Task: estimate the HSE06 ΔSCF on r2SCAN+rVV10 geometries result for a C atom (in C12H33HfN4; bonded to 3 H and N; C-N 1.47 Å) of reacted Hf(NEtMe)4 (turned into C12H33HfN4 (with H from the slab, on Hf and O)) on hydroxylated (-111) surface of monoclinic HfO₂ (2.3 terminal OH/nm², 2.3 bridging OH/nm², 2.3 H₂O/nm²) (adsorbed at a surface density of 0.76 × 10¹⁴ per cm²) (remark: not checked against measurements; other products may be lower).
Answer: C 1s core-level shift (CLS) vs. C bonded to 3 H and N in gas-phase TEMAH, averaged over 4 such atoms 0.00 eV

Task: estimate the r2SCAN result for Ru migration along the Σ9 (114)[1-10] symmetric tilt GB of bcc Mo (remark: this method missed its lab check).
Answer: segregation energy referenced to the solute's lowest-energy site in bulk Mo (negative values favor segregation) -1.17 eV

Task: estimate the rev-vdW-DF2 result for the reaction Al(CH3)2Cl* → Al(CH3)Cl* + CH3* on Al-terminated γ-TiAl(110) precovered with 7.3 Br per nm² (simulation cell of 1.37 nm² in the surface plane) (remark: the layer has a lower arrangement that the search missed; the barrier may be too high, as the path starts above the reactants' lowest state; the surface itself rearranges; may include a further rebuilding of the surface).
Answer: aluminum-carbon distance in the activated complex (bond being broken) 2.49 Å, absolute value of the transition-state imaginary frequency, frozen slab 100 cm^-1, Q_ads^TS (Bader, net) -0.06 e and ΔZPE‡ (forward) -0.01 eV

Task: estimate the HISS result for a Ti-for-Ga substitution (TiGa) in CuAu-I ordered In₀.₅Ga₀.₅As in P-4m2 (M_tot = 0 μ_B at q = +1, M_tot = 1 μ_B at q = 0) (remark: a lower electronic state was found; one charge would lose its carrier to a band; such barriers missed their lab check, and real ones can be far lower).
Answer: classical electron capture barrier at charge +1 from the configuration coordinate diagram 0.89 eV, non-radiative electron-capture barrier by Marcus theory, starting from charge state +1 0.85 eV, Eb,p (classical, CC diagram, q = 0 before capture) 0.09 eV and Marcus-theory energy barrier to hole capture, initial charge 0 0.09 eV

Q: What does HSE06 give for an O vacancy near the interface of amorphous La2O3 on amorphous SiO2 (4.9 Å into the amorphous La2O3 from interface 1, at a site bonded to 4 La) (remark: one site in one model; the carrier is trapped on other atoms nearby)?
A: The total spin magnetic moment (q = -1) is 1 μB, the shortest distance between La atoms on opposite sides of the vacancy, charge state -1 is 4.65 Å and the largest atomic Hirshfeld spin population, on La, charge state -1 is 0.22 μB.

Task: estimate the RPBE result for Si diffusion along the Σ5 (001) twist GB in fcc Rh (remark: the same calculation in r2SCAN missed its lab check).
Answer: segregation energy referenced to the solute's lowest-energy site in bulk Rh (negative values favor segregation) -0.54 eV

Task: estimate the ωB97M-V/SMD//B3LYP-D4 with no outer waters result for the aqueous conversion of [WO3(C2H3NO2)]²⁻ (distorted trigonal bipyramidal, singlet, ligand bound by 1 O on N and 1 carbonyl O) to [WO3(C2H4NO2)(OH)]²⁻ (octahedral, singlet, ligand bound by 1 O on N and 1 carbonyl O, protonated at amide N) (balanced by liquid water; ligand, in any protonation state: acetohydroxamate) (remark: not checked against measurements).
Answer: ΔG°(25 °C) 23.1 kJ/mol

Q: What does RPBE ΔSCF on r2SCAN+rVV10 geometries give for a Cl atom (in BCl2; bonded to B) of the adsorbed product of the step BCl3 → BCl2* + Cl* on clean Pt(111) (adsorbed at a surface density of 0.94 × 10¹⁴ per cm²) (remark: not checked against measurements; the program warned about the relaxation's electronic state; the product may have lower forms)?
A: The Cl 2p3/2 binding energy shift relative to Cl bonded to B in gas-phase BCl₃ (work function of the adsorbate-free surface added) is -2.83 eV.

Task: estimate the r2SCAN result for an O atom (neighbours In at 2.16 Å (which has 5 O), In at 2.21 Å (6 O), In at 2.22 Å (6 O), In at 2.31 Å (5 O)) in non-crystalline In-Ga oxide of metal composition In:Ga = 2:1 (defect-free, melt-quenched sample 3) (remark: not checked against measurements; a learned potential made the glass).
Answer: initial-state oxygen 1s core-electron binding energy minus its mean value in the film without defects 0.11 eV

Task: estimate the r2SCAN+rVV10 on r2SCAN geometries result for an extra Ir atom in borophosphosilicate glass with three B and two P to 14 Si (mean over cells' lowest sites) (remark: not checked against measurements; the glass is a bond-switching model; inside a band).
Answer: transition level ε(2+/3+) measured from the VBM -0.34 eV

Q: What does HISS give for a Ca-for-In substitution (CaIn) in bixbyite indium oxide in Ia-3 (on In bonded to 6 O at 2.18 Å on average, magnetization 1 μB per cell at charge 0 and 0 μB per cell at charge -1) (remark: the same atoms are lower as another defect; this method missed its lab check)?
A: The acceptor ionization energy (1-/0) is 1.10 eV and the transition level ε(1-/0) measured down from the CBM is 2.45 eV.

Task: estimate the r2SCAN result for hafnium nitride in Fm-3m (tensile loading in the [111] direction, uniaxial stress state) (remark: past the first instability in r2SCAN).
Answer: strain energy at 50% tensile strain 2210.3 meV per atom

Q: What does HSE06 give for an Y-for-Al substitution (YAl) in rhombohedral lanthanum aluminate in R-3c?
A: The highest stable defect charge state is 1 e and the minimum stable charge q_min is 0.00 e.

Q: What does r2SCAN+rVV10 give for one NO molecule in amorphous SiO2 of low density (at one cell's bottleneck, in a ring of 9 Si and 9 O atoms, centred 2.59 Å from the nearest atom of the undisturbed glass, closest contact O to O 2.72 Å, at the transition state) (remark: the glass is a bond-switching model; the search can miss sites where the gas takes an electron or reacts)?
A: The q_Bader(molecule) is -0.01 e, the integrated spin density on the molecule divided by the free-molecule value is 0.99, the molecular bond distance d_mol is 1.164 Å, the maximum displacement magnitude among the glass matrix atoms is 0.14 Å and the deformation energy of the glass is 0.03 eV.

Q: What does LDA give for a bilayer of GaSe-type Ga2SSe (S-Ga-Ga-Se from the bottom) on GaS in AbbA AccA stacking (atomic planes listed from the bottom, A/B/C for anions, layers strained to share one in-plane unit cell) (remark: not checked against measurements)?
A: The relative stacking energy (reference: AbbA BaaB) is 53.63 meV per unit cell, the interlayer gap Δz between the interfacial atomic planes is 3.715 Å and the electrostatic potential jump from the vacuum below to the vacuum above is 210.7 mV.

Q: What does harmonic transition-state theory on r2SCAN+rVV10//rev-vdW-DF2 give for CH₃CHCHC* → CH₂CHCHC* + H* on Al/Cu-terminated η2-CuAl(001) (axes b < c < a) (remark: the same calculation in rev-vdW-DF2 missed its lab check on barriers)?
A: The log10 of the forward rate coefficient in s⁻¹ at 200 °C is 1.7, the log10 of the forward rate coefficient in s⁻¹ at 300 °C is 3.7, the log10 of the forward rate coefficient in s⁻¹ at 400 °C is 5.0 and the log10 of the reverse rate constant in s⁻¹ at 300 °C, per site at unit coverages is 3.9.

Q: What does r2SCAN give for an O atom (bonded to 3 In and 1 Zn at 1.96 to 2.30 Å) in amorphous In-Ga-Zn oxide (In:Ga:Zn = 3:1:1) (defect-free, quenched sample 8) (remark: such values missed their lab check; a learned potential made the glass)?
A: The C_Q(¹⁷O) is 1.69 MHz and the EFG tensor asymmetry is 0.65.

Q: What does PBE0-D3(BJ)//ωB97X-D3(BJ) give for the gas-phase abstraction Si(CH3)4 + H → Si(CH2)(CH3)3 + H2 (remark: the same calculation in ωB97M-V missed its lab check on activation energies)?
A: The enthalpic barrier at 298 K from infinitely separated reactants along the doublet reaction path is 24.4 kJ/mol.

Q: What does HISS give for Al on Si's site near the interface of SiO2 on Si(001) (3.6 Å into the Si from interface 1) (remark: one site in one model; one charge is only metastable; the same calculation in HSE06 missed its lab check)?
A: The +1/0 CTL with respect to the VBM of Si is -0.15 eV.

Q: What does HSE06 on r2SCAN geometries give for an O atom (bonded to 1 Ga and 3 Zn; 2.61 Å from the defect) at interstitial H (charge -1; as a hydroxyl; nearest metals Zn at 2.2 Å, Zn at 2.4 Å, Zn at 2.4 Å, Zn at 2.4 Å and Zn at 2.7 Å) in non-crystalline Ga-Zn oxide of metal composition Ga:Zn = 1:2 (remark: such values missed their lab check; a learned potential made the glass; metals trap two of the electrons, and in HSE06 such forms are almost never as stable as charge +1; includes a lasting rearrangement of the glass)?
A: The C_Q(¹⁷O) is 2.77 MHz.

Task: estimate the ωB97X-D3(BJ) result for the gas-phase protolysis Mo(OH)Cl4 + H2O → Mo(OH)2Cl3 + HCl.
Answer: distance between the newly bonded Mo and O atoms in the first product 1.83 Å, Mayer bond index for the Mo-O bond formed in the first product 1.15, Hirshfeld charge q(Mo) in the first product 0.81 e, newly formed H–Cl bond distance in product 2 1.28 Å and Mayer bond order of the second product's new hydrogen–chlorine bond 0.99

Task: estimate the r2SCAN+rVV10 result for a metal-ferroelectric-metal stack of (111)-oriented Pca2_1 Hf₀.₅Zr₀.₅O₂ and Ir(111) electrodes at zero bias (6 cation planes thick, ordered alloy, fcc Ir strained to fit the film, abrupt single-domain model, polarization counted from cubic fluorite, with 1/2 O removed and 1/2 F added for each outermost cation at its top interface, polarized toward the top interface, at the interface that the polarization points away from) (remark: not checked against measurements).
Answer: interplanar distance from the film's interfacial cation layer to the nearest electrode plane 2.94 Å, buckling of the first electrode layer 0.14 Å, Bader charge per unit area of the electrode half nearer the interface 0.68 e/nm², mean Bader charge on the outermost oxygen atoms of the film -1.21 e and furthest extent of the film's oxygen beyond its last cation layer towards the electrode 1.01 Å

Task: estimate the ωB97X-D3(BJ) result for gaseous NbF5(thf)⁻ (doublet, anion of: pentafluoro(tetrahydrofuran)niobium).
Answer: zero-point energy 3.532 eV

Q: What does r2SCAN on HSE06 geometries give for Mn on Ga's site next to Sn on Ga's site in wurtzite GaN in P63mc (charge 0, spin 5/2, about C1 symmetry, nucleus: Ga with 4 N at 1.90 to 1.98 Å, 3.23 Å from the atom with the most spin, the higher in isotropic coupling's size of 2 such)?
A: The CQ(⁶⁹Ga) is 16.0 MHz and the atomic spin population (Voronoi partitioning) is 0.012 electrons.